Simulation summary

1L-NbOI2 (NbOI2-type), ε_halogen-bridged = +4%, other axis fixed, relaxed from a polar start / r²SCAN+rVV10 (remark: not checked against measurements) / lattice constant along the metal-oxygen chain axis 3.894 Å / lattice constant along the halogen-bridged axis 7.812 Å / thickness between the outermost atomic planes 4.52 Å / metal dimerisation, long minus short metal-metal distance across the halogen bridges 1.322 Å / 2D electric polarization in the plane of the sheet 106 pC/m / effective charge from the dipole moment per metal atom divided by its polar displacement 9.6 e
two-dimensional NbOCl2 monolayer with the NbOI2-type lattice, with -2% biaxial strain applied, after relaxing an initially polar structure / DFT (PBEsol) (remark: not checked against measurements; it has no polar well) / lattice constant along the metal-oxygen chain axis 3.791 Å / lattice constant along the halogen-bridged axis 6.517 Å / thickness between the outermost atomic planes 3.89 Å / metal dimerisation, long minus short metal-metal distance across the halogen bridges 0.734 Å / 2D stress along the metal-oxygen chain axis, positive if tensile -2.58 N/m / 2D stress along the halogen-bridged axis (tensile positive) -1.44 N/m